Computed values

Within HSE06, an O vacancy near the interface of amorphous ZrO2 on amorphous Al2O3 (5.4 Å into the amorphous ZrO2 from interface 1) (remark: one site in one model; shallow levels aren't counted; a lower structure may be missing) is found to have a stable charge with the Fermi level at the VBM of amorphous ZrO2 of 2 e and a stable charge with the Fermi level at the CBM of amorphous ZrO2 of 0.00 e.